Computed values

r²SCAN gives rhombohedral MgO2Pd (space group #166) a wavenumber of the lowest-lying optical phonon at the Brillouin zone centre (negative if imaginary) of -190.7 1/cm.
PBE+D3 predicts that tetragonal AgBrClLi (space group #123) (biaxially strained by +1.2% in the (100) plane) has a wavenumber of the lowest-lying optical phonon at the Brillouin zone centre (negative if imaginary) of -130.8 1/cm.
r²SCAN gives WO3 (space group Pm-3m) (-3% uniaxial strain along [110]) a wavenumber of the lowest-lying optical phonon at the Brillouin zone centre (negative if imaginary) of -287.7 1/cm.
GFN1-xTB (tight binding) predicts that rock-salt titanium nitride (space group #225) (ε_biax = +3% in the (110) plane, all other strains zero) has a wavenumber of the lowest-lying optical phonon at the Brillouin zone centre (negative if imaginary) of 217.3 1/cm.
PBEsol+D3(BJ) predicts that monoclinic Cd2HgS2Se (space group #8) has a wavenumber of the lowest-lying optical phonon at the Brillouin zone centre (negative if imaginary) of 24.06 1/cm.
r²SCAN gives trigonal AlAuSe2 (space group #164) a wavenumber of the lowest-lying optical phonon at the Brillouin zone centre (negative if imaginary) of -54.52 1/cm.
GGA-PBEsol gives cubic calcium hydride (space group #225) a wavenumber of the lowest-lying optical phonon at the Brillouin zone centre (negative if imaginary) of 694.8 1/cm.
MACE-MPA-0+D3(BJ) (machine-learned potential) predicts that cubic yttrium platinum bismuthide (space group #216) has a wavenumber of the lowest-lying optical phonon at the Brillouin zone centre (negative if imaginary) of 120.6 1/cm.